Crystal; Case; Functional; Remark; Change in ideal tensile strength relative to the perfect crystal pulled the same way in its primitive cell [%]
Σ99 (771)[1-10] symmetric tilt grain boundary in fcc Cu; boundary-normal tension at 0 K under lateral constraint, 66-site bicrystal cell (narrowest 2.5 Å across), GB-to-GB distance 12 Å; DFT (PBEsol); "not checked against measurements; a lower structure of the boundary exists; the boundary gave way in part first, so it may depend much on the loading steps; too small to tell from the scatter between runs"; -0.5
the (103)[010] symmetric tilt grain boundary in C11b MoSi2; pulled along its normal at 0 K with the lateral lattice held, 36-site bicrystal 3.2 Å across at its narrowest with boundaries 12 Å apart; r2SCAN meta-GGA; not checked against measurements; -17.0